Calculated properties

| Formula | System | Theory | Remark | Result |
|---|---|---|---|---|
| slab model of the orthorhombic Pca21 Hf0.5Zr0.5O2 (011) surface (free-standing, 8 cation layers) | [001] polar axis, Hf and Zr on alternating atomic planes, NH3 adsorbed on both surfaces at 3 per 37 Å² each | r2SCAN+rVV10 | not checked against measurements; some molecules are loosely bound and turn easily; sensitive to the arrangement of H; the k-mesh can miss a band edge | bulk-referenced electron affinity (positive polarization face) 0.25 eV; bulk-referenced electron affinity (negative polarization face) 1.18 eV |
| freestanding (-101)-oriented monoclinic HfO2 (P21/c) thin film with a thickness of 8 cation layers | surface excess of 1 O per 35 Å² on each side, as peroxo species | one-shot HSE06 on r2SCAN+rVV10 orbitals and geometries | not checked against measurements; the k-mesh can miss a band edge | Eea relative to the bulk conduction-band edge (mean of both sides) 3.35 eV |
| slab model of the orthorhombic Pca21 ZrO2 (110) surface (free-standing, 8 cation layers) | P ∥ c, 3 NH3(ads) per face, 37 Å² cell | one-shot HSE06 on r2SCAN+rVV10 orbitals and geometries | not checked against measurements; some molecules are loosely bound and turn easily; sensitive to the arrangement of H; the k-mesh can miss a band edge | Eea relative to the bulk conduction-band edge (mean of both sides) 0.57 eV |
| unsupported ultrathin film of rutile-phase SnO2 (P42/mnm) consisting of 4 cation planes parallel to (101) | adsorbate-free | one-shot HSE06 on r2SCAN+rVV10 orbitals and geometries | not checked against measurements; a one-shot gap may be too wide; the k-mesh can miss a band edge | Eea averaged over the two sides 6.07 eV; calculated bandgap (counting any surface states) 2.32 eV |
| unsupported ultrathin film of rutile-phase TiO2 (P42/mnm) consisting of 10 cation planes parallel to (001) | 2 by 2 cell, each surface having taken up 8 H2O for every 84 Å² | r2SCAN+rVV10 | not checked against measurements; sensitive to the arrangement of H; the k-mesh can miss a band edge | Eea relative to the bulk conduction-band edge (mean of both sides) 3.87 eV |
| wurtzite GaN (10-10) slab model (space group P63mc, 6 cation layers, no substrate) | both in-plane lattice parameters strained by -2%, bare faces | r2SCAN+rVV10 | not checked against measurements; the k-mesh can miss a band edge | Eea relative to the bulk conduction-band edge (mean of both sides) 3.60 eV |
| substrate-free film of 6 cation layers cut parallel to (001) from crystalline GeO2 of the α-PbO2 structure type (Pbcn) | indexing cell: 4.3 × 5.3 × 4.8 Å, adsorbates: none | r2SCAN+rVV10 | not checked against measurements; the k-mesh can miss a band edge | Eea relative to the bulk conduction-band edge (mean of both sides) 5.33 eV |
| free-standing fluorite (Fm-3m) CeO2(100) slab with 6 cation layers | adsorbate-free | one-shot HSE06 on r2SCAN+rVV10 orbitals and geometries | not checked against measurements; one-shot gaps come out too wide in this compound; the k-mesh can miss a band edge | Eea averaged over the two sides 3.62 eV; calculated bandgap (counting any surface states) 4.16 eV |
| wurtzite AlN (0001) slab model (space group P63mc, 6 cation layers, no substrate) | 2×2 lateral supercell (A = 33 Å²), Cl⁻ anions added on the positive polar face and H⁺ cations on the negative one, 3 per face | one-shot HSE06 on r2SCAN+rVV10 orbitals and geometries | not checked against measurements; sensitive to the arrangement of H; the k-mesh can miss a band edge | bulk-referenced electron affinity (positive polarization face) 3.67 eV; bulk-referenced electron affinity (negative polarization face) -0.77 eV |